Compound  Symmetry  System  Theory  Formation energy [eV per atom]
Ti6AlInC2  P4/mmm, no. 123  m/n superlattice, m = 1, n = 1  PET-OMAD-S (machine-learned potential)  -0.64
TiVO4  Pnc2, no. 30  -  r²SCAN  -2.98